Calculated properties

Formula, Symmetry, System, Functional, Remark, Energy change of the overall reaction per etched atom [eV]
amorphous ZrF₄, -, "reaction Zr* + 4 F* + 2 SiCl4(g) → Zr vacancy + ZrF2Cl2(g) + 2 SiFCl3(g) at a top Zr atom (originally bonded to 6 F), 1.39 nm² cell", r²SCAN+rVV10, this method missed its lab check on which materials etch; one site of one small amorphous model, 2.28
InF₃ (01-12), -, "reaction In* + 3 F* + 2 CH3OH(g) → In vacancy + InF(OCH3)2(g) + 2 HF(g) at a top In atom (originally bonded to 6 F), 1.17 nm² cell", HSE06-D3(BJ)//r²SCAN+rVV10, r2SCAN+rVV10 missed its lab check on which materials etch, 5.46
amorphous HfF₄, -, "reaction Hf* + 4 F* + C2H6(g) → Hf vacancy + HfF3(C2H5)(g) + HF(g) at a top Hf atom (originally bonded to 6 F), 1.39 nm² cell", RPBE//r²SCAN+rVV10, r2SCAN+rVV10 missed its lab check on which materials etch; one site of one small amorphous model, 3.02
bulk crystalline AlF₃, R-3c, etch reaction AlF3(s) + H2(g) → AlHF2(g) + HF(g), RPBE//r²SCAN+rVV10, only r2SCAN+rVV10 has a lab check's verdict, 3.24
MgF2(110), -, "reaction Mg* + 2 F* + 2 Al(CH3)3(g) → Mg vacancy + Mg(CH3)2(g) + 2 AlF(CH3)2(g) at a top Mg atom (originally bonded to 5 F), 1.58 nm² cell", rev-vdW-DF2//r²SCAN+rVV10, r2SCAN+rVV10 missed its lab check on which materials etch, 5.34
bulk crystalline ZnF₂, P42/mnm, etch reaction ZnF2(s) + HBr(g) → ZnFBr(g) + HF(g), ωB97M-V//r²SCAN+rVV10, only r2SCAN+rVV10 has a lab check's verdict, 1.86
bare anatase TiO2(101), -, "reaction Ti* + 4 Hhfac(g) → Ti vacancy holding 4 H + Ti(hfac)4(g) at a top Ti atom (originally bonded to 5 O), 1.55 nm² cell", r²SCAN+rVV10, this method missed its lab check on which materials etch, -1.60
LaF₃ (0001), -, "reaction La* + 3 F* + 2 HCl(g) → La vacancy + LaFCl2(g) + 2 HF(g) at a top La atom (originally bonded to 9 F), 1.33 nm² cell", rev-vdW-DF2//r²SCAN+rVV10, r2SCAN+rVV10 missed its lab check on which materials etch, 5.51
"fluorinated β-Ga2O3(010), with 11.6 F per nm²", -, "reaction Ga* + 3 F* + 2 iPrOH(g) → Ga vacancy + GaF(OiPr)2(g) + 2 HF(g) at a top Ga atom (originally bonded to 3 F and 2 O), 1.37 nm² cell", ωB97M-V//r²SCAN+rVV10, "r2SCAN+rVV10 missed its lab check on which materials etch; the surface is metastable, as it has a lower form", 5.27
bulk GaF3, R-3c, etch reaction GaF3(s) + HCl(g) → GaF2Cl(g) + HF(g), HSE06-D3(BJ)//r²SCAN+rVV10, only r2SCAN+rVV10 has a lab check's verdict, 2.06
fluorinated (-111) facet of m-HfO₂ carrying 18.3 F per square nanometre, -, "reaction Hf* + 4 F* + CH4(g) → Hf vacancy + HfF3(CH3)(g) + HF(g) at a top Hf atom (originally bonded to already come out onto the surface, 6.3 Å from its site, and has 6 F), in a rebuilt form of the surface, 1.31 nm² cell", HSE06-D3(BJ)//r²SCAN+rVV10, "r2SCAN+rVV10 missed its lab check on which materials etch; the surface has many rebuilt forms, and lower ones may exist; the surface is metastable, as it has a lower form", 4.79
bulk crystalline ZrF₄, C2/c, etch reaction ZrF4(s) + 2 HBr(g) → ZrF2Br2(g) + 2 HF(g), rev-vdW-DF2//r²SCAN+rVV10, only r2SCAN+rVV10 has a lab check's verdict, 2.34
bulk crystalline YF₃, Pnma, etch reaction YF3(s) + H2(g) → YHF2(g) + HF(g), rev-vdW-DF2//r²SCAN+rVV10, only r2SCAN+rVV10 has a lab check's verdict, 6.48
fluorinated rutile SnO₂ (110) facet with 9.3 × 10¹⁴ F atoms/cm², -, "reaction Sn* + 4 F* + CH4(g) → Sn vacancy + SnF3(CH3)(g) + HF(g) at a top Sn atom (originally bonded to 5 O and 1 F), 1.29 nm² cell", RPBE//r²SCAN+rVV10, r2SCAN+rVV10 missed its lab check on which materials etch; sensitive to the slab's thickness, 2.94
amorphous Al₂O₃ with 7.2×10¹⁴ F atoms/cm², -, "reaction Al* + 3 F* + 3 Ga(NMe2)3(g) → Al vacancy + Al(NMe2)3(g) + 3 GaF(NMe2)2(g) at a top Al atom (originally bonded to 2 O and 2 F), 1.11 nm² cell", r²SCAN+rVV10, "this method missed its lab check on which materials etch; one patch of a glass that a learned potential made; the surface is metastable, as it has a lower form", 4.29
fluorinated (-111) facet of m-HfO₂ carrying 18.3 F per square nanometre, -, "reaction Hf* + 4 F* + 3 Hhfac(g) → Hf vacancy + HfF(hfac)3(g) + 3 HF(g) at a top Hf atom (originally bonded to already come out onto the surface, 6.3 Å from its site, and has 6 F), in a rebuilt form of the surface, 1.31 nm² cell", RPBE//r²SCAN+rVV10, "r2SCAN+rVV10 missed its lab check on which materials etch; the surface has many rebuilt forms, and lower ones may exist; the surface is metastable, as it has a lower form", 1.86
bulk Mo, Im-3m, etch reaction Mo(s) + 3 Hacac(g) → Mo(acac)3(g) + 1.5 H2(g), rev-vdW-DF2//r²SCAN+rVV10, only r2SCAN+rVV10 has a lab check's verdict, -0.34
surface-fluorinated bixbyite Y₂O₃(111) (F coverage: 3.1 atoms/nm²), -, "reaction Y* + 3 F* + 3 CH4(g) → Y vacancy + Y(CH3)3(g) + 3 HF(g) at a top Y atom (originally bonded to 3 O and 3 F), 1.94 nm² cell", HSE06-D3(BJ)//r²SCAN+rVV10, r2SCAN+rVV10 missed its lab check on which materials etch, 16.51
bulk crystalline LaCl₃, P63/m, etch reaction LaCl3(s) + 3 CH4(g) → La(CH3)3(g) + 3 HCl(g), rev-vdW-DF2//r²SCAN+rVV10, only r2SCAN+rVV10 has a lab check's verdict, 11.29
bulk crystalline CuO, P21/c, etch reaction CuO(s) + 2 HCOOH(g) → Cu(HCOO)2(g) + H2O(g), RPBE//r²SCAN+rVV10, only r2SCAN+rVV10 has a lab check's verdict; r2SCAN+rVV10 distorts this crystal's cell, 0.10
bulk CoCl2, R-3m, "etch reaction CoCl2(s) + H(Me2amd)(g) → CoCl(Me2amd)(g) + HCl(g) (Me2amd = N,N'-dimethylacetamidinate)", r²SCAN+rVV10, -, 2.39
ScF₃(100) slab at its fivefold-coordinated site, -, "reaction Sc* + 3 F* + HCOOH(g) → Sc vacancy + ScF2(HCOO)(g) + HF(g) at a top Sc atom (originally bonded to 5 F), 1.62 nm² cell", r²SCAN+rVV10, this method missed its lab check on which materials etch; the vacancy's form may be peculiar to r2SCAN+rVV10, 5.03
fluorinated w-ZnO(10-10) (11.9 F/nm²), -, "reaction Zn* + 2 F* + 2 CH3COOH(g) → Zn vacancy + Zn(CH3COO)2(g) + 2 HF(g) at a top Zn atom (originally bonded to 4 F and 1 O), 1.34 nm² cell", HSE06-D3(BJ)//r²SCAN+rVV10, "r2SCAN+rVV10 missed its lab check on which materials etch; the surface is metastable, as it has a lower form", 2.04
surface-fluorinated bixbyite In₂O₃(111) (F coverage: 3.4 atoms/nm²), -, "reaction In* + 3 F* + HNMe2(g) → In vacancy + InF2(NMe2)(g) + HF(g) at a top In atom (originally bonded to 3 O and 3 F), 1.78 nm² cell", HSE06-D3(BJ)//r²SCAN+rVV10, r2SCAN+rVV10 missed its lab check on which materials etch, 6.49
SnF₄ (001), -, "reaction Sn* + 4 F* + HCOOH(g) → Sn vacancy + SnF3(HCOO)(g) + HF(g) at a top Sn atom (originally bonded to 6 F), 1.65 nm² cell", HSE06-D3(BJ)//r²SCAN+rVV10, r2SCAN+rVV10 missed its lab check on which materials etch, 3.87
CuCl₂ (001), -, "reaction Cu* + 2 Cl* + 2 HBr(g) → Cu vacancy + CuBr2(g) + 2 HCl(g) at a top Cu atom (originally bonded to 4 Cl), 1.67 nm² cell", RPBE//r²SCAN+rVV10, r2SCAN+rVV10 missed its lab check on which materials etch; a lower magnetic state may exist; its electronic state is in doubt, 0.80
NiCl₂ (10-14), -, "reaction Ni* + 2 Cl* + 2 CH3SH(g) → Ni vacancy + Ni(SCH3)2(g) + 2 HCl(g) at a top Ni atom (originally bonded to 5 Cl), 1.44 nm² cell", HSE06-D3(BJ)//r²SCAN+rVV10, r2SCAN+rVV10 missed its lab check on which materials etch; another spin state is close in energy, 4.12
bulk Rh, Fm-3m, etch reaction Rh(s) + 2 Hhfac(g) → Rh(hfac)2(g) + H2(g), RPBE//r²SCAN+rVV10, only r2SCAN+rVV10 has a lab check's verdict, 1.68
MgCl₂ (10-14), -, "reaction Mg* + 2 Cl* + N2H4(g) → Mg vacancy + MgCl2(N2H4)(g) at a top Mg atom (originally bonded to 5 Cl), 1.56 nm² cell", rev-vdW-DF2//r²SCAN+rVV10, not checked against measurements, 1.80